Simulation summary

| formula | symmetry | theory | result |
|---|---|---|---|
| Al3RuTi2 | P63/mmc | r²SCAN | Ti 3d contribution to N(EF) in states per eV per Ti atom 1.14; Ru 4d contribution to N(EF) in states per eV per Ru atom 0.74; Al 3p contribution to N(EF) in states per eV per Al atom 0.15 |
| FeP2O7 | P21/c | r2SCAN+U | magnetization M 0.60 Bohr magnetons per atom |